Simulation summary

[r2SCAN meta-GGA] near-interface O vacancy with F incorporated in an amorphous Al₂O₃/bixbyite In₂O₃(001) stack, 0.0 Å inside the bixbyite In₂O₃ layer, measured from interface 1 (remark: one site in one model; not checked against measurements): binding energy (positive if bound) relative to interstitial F 7.2 Å into the bixbyite In2O3 (Fermi level at the VBM of bixbyite In2O3) = 3.14 eV, binding energy (positive if bound) relative to interstitial F 7.2 Å into the bixbyite In2O3 (Fermi level at mid-gap of bixbyite In2O3) = 4.25 eV, binding energy (positive if bound) relative to interstitial F 7.2 Å into the bixbyite In2O3 (Fermi level at the CBM of bixbyite In2O3) = 3.88 eV